Computed values

PBEsol on HSE06 geometries run on alpha-Al2O3 (R-3c), C on O's site next to Y on Al's site, charge +1, spin 1/2, about C1 symmetry, nucleus: Al with 5 O at 1.84 to 1.99 Å and 1 C at 1.98 Å, 1.98 Å from the atom with the most spin (remark: a lower, rearranged state exists) finished: ²⁷Al quadrupolar coupling constant = -10.2 MHz, N↑ − N↓ in the atom's Voronoi cell = 0.002 electrons
r2SCAN on HSE06 geometries run on wurtzite aluminum nitride, defect pair of an O-on-N substitution and a Zr-on-Al substitution, charge 0, spin 1, about Cs symmetry, nucleus: Al with 4 N at 1.84 to 1.90 Å, 3.26 Å from the atom with the most spin, mean of 2 alike (remark: the ground state is unsure; the sign means little, as η is near 1) finished: ²⁷Al quadrupolar coupling constant = -2.48 MHz